Simulation summary

baddeleyite (zirconia), Os-on-Zr substitution, charge +1, spin 3/2, about C1 symmetry, nucleus: Zr with 7 O at 2.04 to 2.25 Å, 3.22 Å from the atom with the most spin
functional: DFT-HSE06
remark: hardly checked against measurements for such a metal; the isotropic part lacks core polarization
Zr-91 spin-dipolar hyperfine constant A$_{dip}$ (A∥ = A$_{iso}$ + 2A_dip): -0.84 MHz

ordered Hf$_{0.5}$Zr$_{0.5}$O$_2$ (Pc, No. 7), Y-on-Zr substitution, polar orthorhombic phase, Hf and Zr in alternate (001) planes, charge 0, spin 1/2, about C1 symmetry, nucleus: Zr with 7 O at 1.98 to 2.27 Å, 3.12 Å from the atom with the most spin
functional: PBEsol on HSE06 geometries
remark: a lower, rearranged state exists; the isotropic part lacks core polarization
Zr-91 spin-dipolar hyperfine constant A$_{dip}$ (A∥ = A$_{iso}$ + 2A_dip): -0.44 MHz

tetragonal zirconium silicate (I4$_1$/amd, No. 141), N-on-O substitution next to a N-on-O substitution, charge -1, spin 1/2, about C1 symmetry, nucleus: Zr with 7 O at 2.12 to 2.35 Å and 1 N at 2.19 Å, 4.77 Å from the atom with the most spin
functional: DFT-HSE06
remark: this charge is never the stable one; the isotropic part lacks core polarization
Zr-91 spin-dipolar hyperfine constant A$_{dip}$ (A∥ = A$_{iso}$ + 2A_dip): -2.03 MHz

monoclinic hafnium oxide (P2$_1$/c, No. 14), F-on-O substitution next to a Zr-on-Hf substitution, charge 0, spin 1/2, on the O site with 3 Hf at a mean 2.08 Å, about C1 symmetry, nucleus: Zr with 6 O at 2.13 to 2.27 Å and 1 F at 2.22 Å, part of the defect and with the most spin
functional: DD-PBE0 on HSE06 geometries
remark: hardly checked against measurements for such a metal; the orbital term is left out, and may be large; the isotropic part lacks core polarization
Zr-91 spin-dipolar hyperfine constant A$_{dip}$ (A∥ = A$_{iso}$ + 2A_dip): -16.7 MHz